{"formula": "2H-niobium diselenide", "xc": "r2SCAN+rVV10", "remark": "the magnetic order is undecided", "largest atomic moment [μB]": 0.52, "magnetisation [T]": 0.15, "size of the spin polarisation at Fermi level [%]": 62, "lead of parallel spins over the best other order [meV per magnetic atom]": 3}
{"formula": "AgOF", "sg": "P1̄", "xc": "r2SCAN", "largest atomic moment [μB]": 0.52, "magnetisation [T]": 0.00, "lead of parallel spins over the best other order [meV per magnetic atom]": -12}